Simulation summary

crystal; space group; case; theory; E_form [eV/atom]
Ca3InGeI5; P3m1; -; optB86b-vdW; -1.3
ZrVIr6; P4/mmm; -; PBE; -0.6
CsTcBr3; Pm-3m; -; r2SCAN+rVV10; -1.0
YHSe; P-6m2; -; r2SCAN+rVV10; -1.7
NbBr3Cl; Cc; treated as non-magnetic; r2SCAN+D4; -1.2
TiAl2Si; I-4m2; -; PBE; -0.4
CsCu4S4I; Cmmm; -; r2SCAN; -0.4
cubic Pb2LuTaO6; -; -; r2SCAN; -2.5
Mo2CrP; I-42m; -; PBE; -0.3
SrGd6Pd3; P6_3mc; -; r2SCAN; -0.5
Hf3Zn4Ge2; P-62m; -; r2SCAN; -0.4
ZrZnBi; P4/nmm; -; r2SCAN; -0.1
LaAlCl; P-3m1; -; r2SCAN+rVV10; -1.5
La2Mg9Sb8; C2; -; r2SCAN+rVV10; -0.7
LuNbO4; P2/c; -; r2SCAN; -3.4
Hf7Sn3O20; Pc; -; r2SCANh; -3.2